First-principles data

With PBE0-D3(BJ)/SMD//B3LYP-D4, we obtain for the aqueous reaction HCl + Al(OH)2(PH2)(H2O) → PH3 + AlCl(OH)2(H2O) (undissociated molecules at 1 mol/L in pure water, no explicit solvent) (remark: checked against only a few measurements) a Gibbs free energy of reaction at 25 °C of -122.4 kJ mol⁻¹.
With PBE0-D3(BJ)/SMD//B3LYP-D4, we obtain for HF(aq) + Sc(OH)₂(NHScCl₂(H₂O))(H₂O)(aq) → Sc(OH)₂(NH₂)(H₂O)(aq) + ScFCl₂(H₂O)(aq) (undissociated molecules at 1 mol/L in pure water, no explicit solvent) (remark: checked against only a few measurements; the continuum hydrates HF too weakly) a Gibbs free energy of reaction at 25 °C of -94.6 kJ mol⁻¹.
With DLPNO-CCSD(T)/CBS//B3LYP-D4 plus ωB97M-V/SMD solvation, we obtain for the conversion of SiF₃(NHSiF₃) and H₂O to SiF₃(NH₂) and SiF₃(OH) in an aqueous medium (undissociated molecules at 1 mol/L in pure water, no explicit solvent) (remark: checked against only a few measurements) a Gibbs free energy of reaction at 25 °C of -51.5 kJ mol⁻¹.
With r²SCAN-D4/SMD//B3LYP-D4, we obtain for H₂O₂(aq) + Sc(OH)₂(NHScCl₂(H₂O))(H₂O)(aq) → ScCl₂(OOH)(H₂O)(aq) + Sc(OH)₂(NH₂)(H₂O)(aq) (undissociated molecules at 1 mol/L in pure water, no explicit solvent) (remark: checked against only a few measurements) a Gibbs free energy of reaction at 25 °C of -67.0 kJ mol⁻¹.
With ωB97M-V/SMD//B3LYP-D4, we obtain for the aqueous reaction H2O2 + Ge(OH)(GeH3)2(OGeH3) → Ge(OH)(OOH)(GeH3)2 + GeH3(OH) (undissociated molecules at 1 mol/L in pure water, no explicit solvent) (remark: checked against only a few measurements) a Gibbs free energy of reaction at 25 °C of 0.7 kJ mol⁻¹ and an electronic energy difference ΔEel (products minus reactants) of 5.2 kJ mol⁻¹.
Calculations on the aqueous reaction C6H5F3Si (SMILES F[Si](F)(F)c1ccccc1) + H2O → SiF3(OH) + C6H6 (SMILES c1ccccc1) (undissociated molecules at 1 mol/L in pure water, no explicit solvent) with r²SCAN-D4/SMD//B3LYP-D4 (remark: checked against only a few measurements) yield a Gibbs free energy of reaction at 25 °C of -103.0 kJ mol⁻¹.
With r²SCAN-D4/SMD//B3LYP-D4, we obtain for the aqueous reaction H2O + AlCl2(SbH2)(H2O) → AlCl2(OH)(H2O) + SbH3 (undissociated molecules at 1 mol/L in pure water, no explicit solvent) (remark: checked against only a few measurements) a Gibbs free energy of reaction at 25 °C of -86.1 kJ mol⁻¹.
With PBE0-D3(BJ)/SMD//B3LYP-D4, we obtain for the reaction H₃PO₄ + Ti(OH)(OSiH₃)₃ → Ti(OH)(OSiH₃)₂(OP(O)(OH)₂) + SiH₃(OH) in aqueous solution (undissociated molecules at 1 mol/L in pure water, no explicit solvent) (remark: checked against only a few measurements) a Gibbs free energy of reaction at 25 °C of 6.0 kJ mol⁻¹.
With LC-ωPBE-D3(BJ)/SMD//B3LYP-D4, we obtain for the aqueous reaction HOCl + GeH(GeH3)3 → HCl + GeH(GeH3)2(OGeH3) (undissociated molecules at 1 mol/L in pure water, no explicit solvent) (remark: checked against only a few measurements) a Gibbs free energy of reaction at 25 °C of -252.5 kJ mol⁻¹.
Calculations on the conversion of Br₂ and Cd(OH)(TeH)(H₂O)₂ to TeHBr and CdBr(OH)(H₂O)₂ in an aqueous medium (undissociated molecules at 1 mol/L in pure water, no explicit solvent) with r²SCAN-D4/SMD//B3LYP-D4 (remark: checked against only a few measurements) yield a Gibbs free energy of reaction at 25 °C of -150.7 kJ mol⁻¹.
Calculations on the conversion of CH₃C(O)OOH and SiH(CH₃)₃ to CH₃COOH and Si(OH)(CH₃)₃ in an aqueous medium (undissociated molecules at 1 mol/L in pure water, no explicit solvent) with PBE0-D3(BJ)/SMD//B3LYP-D4 (remark: checked against only a few measurements) yield a Gibbs free energy of reaction at 25 °C of -429.4 kJ mol⁻¹.
Calculations on H₂O₂(aq) + Ga(OH)₂(NHGaF(OH)(H₂O))(H₂O)(aq) → GaF(OH)(OOH)(H₂O)(aq) + Ga(OH)₂(NH₂)(H₂O)(aq) (undissociated molecules at 1 mol/L in pure water, no explicit solvent) with ωB97M-V/C-PCM//B3LYP-D4 (remark: checked against only a few measurements) yield a Gibbs free energy of reaction at 25 °C of 14.8 kJ mol⁻¹.
With r²SCAN-D4/SMD//B3LYP-D4, we obtain for the aqueous reaction Si(OH)3(OC(O)(CH3)) + H3PO4 → CH3COOH + Si(OH)3(OP(O)(OH)2) (undissociated molecules at 1 mol/L in pure water, no explicit solvent) (remark: checked against only a few measurements) a Gibbs free energy of reaction at 25 °C of -16.3 kJ mol⁻¹.
With PBE0-D3(BJ)/SMD//B3LYP-D4, we obtain for the conversion of NH₂OH and SiH(OH)(GeH₃)₂ to SiH(OH)(GeH₃)(ONH₂) and GeH₄ in an aqueous medium (undissociated molecules at 1 mol/L in pure water, no explicit solvent) (remark: checked against only a few measurements) a Gibbs free energy of reaction at 25 °C of -66.9 kJ mol⁻¹.
With PBE0-D3(BJ)/SMD//B3LYP-D4, we obtain for HF(aq) + In(OH)₂(OInCl₂(H₂O))(H₂O)(aq) → InFCl₂(H₂O)(aq) + In(OH)₃(H₂O)(aq) (undissociated molecules at 1 mol/L in pure water, no explicit solvent) (remark: checked against only a few measurements; the continuum hydrates HF too weakly) a Gibbs free energy of reaction at 25 °C of 12.0 kJ mol⁻¹.
Calculations on the reaction H₃PO₄ + Zr(OH)₃(OSiF₃) → SiF₃(OP(O)(OH)₂) + Zr(OH)₄ in aqueous solution (undissociated molecules at 1 mol/L in pure water, no explicit solvent) with DLPNO-CCSD(T)/CBS//B3LYP-D4 plus ωB97M-V/SMD solvation (remark: checked against only a few measurements) yield a Gibbs free energy of reaction at 25 °C of 50.3 kJ mol⁻¹.
Calculations on the aqueous reaction H3PO4 + Al(OH)2(NHAlF(OH)(H2O))(H2O) → P(O)(OH)2(OAlF(OH)(H2O)) + Al(OH)2(NH2)(H2O) (undissociated molecules at 1 mol/L in pure water, no explicit solvent) with r²SCAN-D4/SMD//B3LYP-D4 (remark: checked against only a few measurements) yield a Gibbs free energy of reaction at 25 °C of -67.4 kJ mol⁻¹.
Calculations on the aqueous reaction NH2OH + H16Si10 (SMILES [SiH2]1[SiH]2[SiH2][SiH]3[SiH2][SiH]1[SiH2][SiH]([SiH2]2)[SiH2]3) → H19NOSi10 (SMILES NO[SiH]1[SiH2][SiH]2[SiH2][SiH]([SiH3])[SiH2][SiH]([SiH2]1)[SiH2]2) (undissociated molecules at 1 mol/L in pure water, no explicit solvent) with ωB97M-V/C-PCM//B3LYP-D4 (remark: checked against only a few measurements) yield a Gibbs free energy of reaction at 25 °C of -14.5 kJ mol⁻¹.
With LC-ωPBE-D3(BJ)/SMD//B3LYP-D4, we obtain for the aqueous reaction CH3C(O)OOH + SiF3(Ge(GeH3)3) → CH3COOH + SiF3(OGe(GeH3)3) (undissociated molecules at 1 mol/L in pure water, no explicit solvent) (remark: checked against only a few measurements) a Gibbs free energy of reaction at 25 °C of -445.3 kJ mol⁻¹.
Calculations on the conversion of S(O)₂(OH)(OOH) and Si(SiH₃)₄ to H₂SO₄ and Si(SiH₃)₃(OSiH₃) in an aqueous medium (undissociated molecules at 1 mol/L in pure water, no explicit solvent) with ωB97M-V/C-PCM//B3LYP-D4 (remark: checked against only a few measurements) yield a Gibbs free energy of reaction at 25 °C of -488.2 kJ mol⁻¹.
Calculations on the SiF(OH)₂(CH₃) + H₃PO₄ reaction leading to CH₄ + SiF(OH)₂(OP(O)(OH)₂) in an aqueous medium (undissociated molecules at 1 mol/L in pure water, no explicit solvent) with PBE0-D3(BJ)/SMD//B3LYP-D4 (remark: checked against only a few measurements) yield a Gibbs free energy of reaction at 25 °C of -75.7 kJ mol⁻¹.
Calculations on the aqueous reaction H3PO4 + Ti(OH)3(OSiF3) → SiF3(OP(O)(OH)2) + Ti(OH)4 (undissociated molecules at 1 mol/L in pure water, no explicit solvent) with PBE0-D3(BJ)/SMD//B3LYP-D4 (remark: checked against only a few measurements) yield a Gibbs free energy of reaction at 25 °C of 41.5 kJ mol⁻¹.
With ωB97M-V/C-PCM//B3LYP-D4, we obtain for the solution reaction HF + W(O)₂(OH)(NHW(O)₂(OH)) → W(O)₂(OH)(NH₂) + W(O)₂F(OH) (solvent: water) (undissociated molecules at 1 mol/L in pure water, no explicit solvent) (remark: checked against only a few measurements) a Gibbs free energy of reaction at 25 °C of -56.6 kJ mol⁻¹.
Calculations on the conversion of H₂O₂ and HfF₃(NH₂) to NH₃ and HfF₃(OOH) in an aqueous medium (undissociated molecules at 1 mol/L in pure water, no explicit solvent) with LC-ωPBE-D3(BJ)/SMD//B3LYP-D4 (remark: checked against only a few measurements) yield a Gibbs free energy of reaction at 25 °C of -67.2 kJ mol⁻¹.